{"compound": "alpha-Al2O3", "space_group": "R-3c", "system": "Hf on Al's site next to Si on Al's site, charge +1, spin 1/2, about C3 symmetry, nucleus: O with 1 Si at 1.68 Å and 3 Al at 1.91 to 2.10 Å, 1.68 Å from the atom with the most spin, mean of 3 alike", "method": "r²SCAN on HSE06 geometries", "remark": "this charge is never the stable one; in a test radical the isotropic part was over 25% off the all-electron value", "isotropic hyperfine interaction with the oxygen-17 nucleus [MHz]": -28.2, "axial component of the ¹⁷O hyperfine tensor, (A∥ − A_iso)/2 [MHz]": -4.34}
{"compound": "hexagonal La2O3", "space_group": "P-3m1", "system": "N on O's site next to N on O's site, charge +2, spin 1, on the O site with 6 La at a mean 2.73 Å and the O site with 4 La at a mean 2.39 Å, about Cs symmetry, nucleus: O with 6 La at 2.61 to 2.88 Å, 4.11 Å from the atom with the most spin, mean of 2 alike", "method": "r²SCAN on HSE06 geometries", "remark": "in a test radical the isotropic part was over 25% off the all-electron value", "isotropic hyperfine interaction with the oxygen-17 nucleus [MHz]": -1.02, "axial component of the ¹⁷O hyperfine tensor, (A∥ − A_iso)/2 [MHz]": -0.71}
{"compound": "β-Ga2O3", "space_group": "C2/m", "system": "Rh on Ga's site, charge +1, spin 1/2, on the Ga site with 6 O at a mean 2.00 Å, about Cs symmetry, nucleus: O with 2 Ga at 1.88 Å and 1 Rh at 1.93 Å, 1.93 Å from the atom with the most spin", "method": "DD-PBE0 on HSE06 geometries", "isotropic hyperfine interaction with the oxygen-17 nucleus [MHz]": -18.5, "axial component of the ¹⁷O hyperfine tensor, (A∥ − A_iso)/2 [MHz]": -26.3, "nuclear quadrupole coupling constant of ¹⁷O [MHz]": 4.61, "N↑ − N↓ in the atom's Voronoi cell [electrons]": 0.151}
{"compound": "wurtzite ZnO", "system": "Zn-site vacancy complexed with a substitutional Ag impurity at the Zn site, charge 0, spin 1/2, about Cs symmetry, nucleus: O with 3 Zn at 2.01 Å, with the most spin", "method": "DD-PBE0 on HSE06 geometries", "isotropic hyperfine interaction with the oxygen-17 nucleus [MHz]": -53.1, "axial component of the ¹⁷O hyperfine tensor, (A∥ − A_iso)/2 [MHz]": -127, "nuclear quadrupole coupling constant of ¹⁷O [MHz]": -13.3, "N↑ − N↓ in the atom's Voronoi cell [electrons]": 0.863}
{"compound": "cubic Y₂O₃", "system": "H in an interstitial position complexed with a substitutional Ge impurity at the Y site, charge +1, spin 1/2, on the Y site with 6 O at a mean 2.28 Å, about C1 symmetry, nucleus: O with 1 Ge at 1.85 Å and 3 Y at 2.33 to 2.54 Å, 1.85 Å from the atom with the most spin", "method": "DD-PBE0 on HSE06 geometries", "remark": "this charge is never the stable one", "isotropic hyperfine interaction with the oxygen-17 nucleus [MHz]": -68.7, "axial component of the ¹⁷O hyperfine tensor, (A∥ − A_iso)/2 [MHz]": -20.2, "nuclear quadrupole coupling constant of ¹⁷O [MHz]": -5.01, "N↑ − N↓ in the atom's Voronoi cell [electrons]": 0.120}
{"compound": "HfZrO4", "space_group": "Pc", "system": "La on Zr's site next to interstitial H, polar orthorhombic phase, Hf and Zr in alternate (001) planes, charge +1, spin 1/2, about C1 symmetry, nucleus: O with 1 O at 2.07 Å, 1 Hf at 2.08 Å, 1 Zr at 2.12 Å and 1 La at 2.31 Å, with the most spin", "method": "r²SCAN on HSE06 geometries", "remark": "a lower, rearranged state exists; in a test radical the isotropic part was over 25% off the all-electron value", "isotropic hyperfine interaction with the oxygen-17 nucleus [MHz]": -83.2, "axial component of the ¹⁷O hyperfine tensor, (A∥ − A_iso)/2 [MHz]": -80.7}
{"compound": "MgO", "space_group": "Fm-3m", "system": "substitutional Ti impurity at the Mg site complexed with a substitutional Ga impurity at the Mg site, charge 0, spin 1/2, about C2v symmetry, nucleus: O with 4 Mg at 1.90 to 2.15 Å and 1 Ti at 2.05 Å, 2.05 Å from the atom with the most spin, mean of 2 alike", "method": "DD-PBE0 on HSE06 geometries", "remark": "this charge is never the stable one", "isotropic hyperfine interaction with the oxygen-17 nucleus [MHz]": 20.4, "axial component of the ¹⁷O hyperfine tensor, (A∥ − A_iso)/2 [MHz]": 3.13, "nuclear quadrupole coupling constant of ¹⁷O [MHz]": 3.07, "N↑ − N↓ in the atom's Voronoi cell [electrons]": 0.005}
{"compound": "hafnon (HfSiO₄)", "system": "Si-site vacancy complexed with a substitutional P impurity at the Si site, charge 0, spin 1/2, about C1 symmetry, nucleus: O with 1 O at 1.31 Å, part of the defect and with the most spin", "method": "PBEsol on HSE06 geometries", "isotropic hyperfine interaction with the oxygen-17 nucleus [MHz]": -31.2, "axial component of the ¹⁷O hyperfine tensor, (A∥ − A_iso)/2 [MHz]": -103, "nuclear quadrupole coupling constant of ¹⁷O [MHz]": 17.6, "N↑ − N↓ in the atom's Voronoi cell [electrons]": 0.604}
{"compound": "monoclinic HfO₂", "space_group": "P2₁/c", "system": "O self-interstitial complexed with a substitutional W impurity at the Hf site, charge -1, spin 1/2, about C1 symmetry, nucleus: O with 1 W at 2.05 Å, 2 Hf at 2.06 to 2.09 Å and 1 O at 2.33 Å, 2.05 Å from the atom with the most spin", "method": "DD-PBE0 on HSE06 geometries", "isotropic hyperfine interaction with the oxygen-17 nucleus [MHz]": -0.98, "axial component of the ¹⁷O hyperfine tensor, (A∥ − A_iso)/2 [MHz]": -3.62, "N↑ − N↓ in the atom's Voronoi cell [electrons]": 0.018}
{"compound": "hexagonal GeO₂", "system": "substitutional Y impurity at the Ge site complexed with a substitutional Si impurity at the Ge site, charge 0, spin 1/2, about C1 symmetry, nucleus: O with 1 Ge at 1.80 Å and 1 Y at 2.48 Å, with the most spin", "method": "r²SCAN on HSE06 geometries", "remark": "a lower, rearranged state exists; in a test radical the isotropic part was over 25% off the all-electron value", "isotropic hyperfine interaction with the oxygen-17 nucleus [MHz]": -94.9, "axial component of the ¹⁷O hyperfine tensor, (A∥ − A_iso)/2 [MHz]": -126}
{"compound": "monoclinic ZrO2", "space_group": "P21/c", "system": "Ge on Zr's site next to Ta on Zr's site, charge 0, spin 1/2, about C1 symmetry, nucleus: O with 1 Ge at 1.84 Å and 2 Zr at 2.12 to 2.16 Å, 1.84 Å from the atom with the most spin", "method": "r²SCAN on HSE06 geometries", "remark": "this charge is never the stable one; in a test radical the isotropic part was over 25% off the all-electron value", "isotropic hyperfine interaction with the oxygen-17 nucleus [MHz]": -66.5, "axial component of the ¹⁷O hyperfine tensor, (A∥ − A_iso)/2 [MHz]": -13.1}
{"compound": "zircon-type ZrSiO₄", "system": "H in an interstitial position complexed with a substitutional P impurity at the Si site, charge -1, spin 1/2, about C1 symmetry, nucleus: O with 1 Si at 1.61 Å and 2 Zr at 2.19 to 2.23 Å, 2.23 Å from the atom with the most spin", "method": "DD-PBE0 on HSE06 geometries", "remark": "this charge is never the stable one", "isotropic hyperfine interaction with the oxygen-17 nucleus [MHz]": 5.85, "axial component of the ¹⁷O hyperfine tensor, (A∥ − A_iso)/2 [MHz]": -1.76, "N↑ − N↓ in the atom's Voronoi cell [electrons]": 0.041}
{"compound": "rutile (TiO₂)", "system": "substitutional Pt impurity at the Ti site, charge +1, spin 1/2, about C1 symmetry, nucleus: O with 1 Pt at 1.97 Å and 2 Ti at 1.97 to 1.99 Å, 3.87 Å from the atom with the most spin", "method": "DD-PBE0 on HSE06 geometries", "isotropic hyperfine interaction with the oxygen-17 nucleus [MHz]": -4.56, "axial component of the ¹⁷O hyperfine tensor, (A∥ − A_iso)/2 [MHz]": -16.5, "nuclear quadrupole coupling constant of ¹⁷O [MHz]": -5.40, "N↑ − N↓ in the atom's Voronoi cell [electrons]": 0.093}
{"compound": "alpha-quartz SiO₂", "system": "K in an interstitial position complexed with a substitutional Zr impurity at the Si site, charge 0, spin 1/2, about C1 symmetry, nucleus: O with 1 Si at 1.58 Å and 1 Zr at 1.98 Å, 1.98 Å from the atom with the most spin", "method": "HSE06 hybrid DFT", "remark": "this charge is never the stable one", "isotropic hyperfine interaction with the oxygen-17 nucleus [MHz]": -0.64, "axial component of the ¹⁷O hyperfine tensor, (A∥ − A_iso)/2 [MHz]": -2.56, "nuclear quadrupole coupling constant of ¹⁷O [MHz]": -2.88, "quadrupole asymmetry parameter": 0.46, "N↑ − N↓ in the atom's Voronoi cell [electrons]": 0.045, "p-orbital spin population in the atom's PAW sphere [electrons]": 0.005}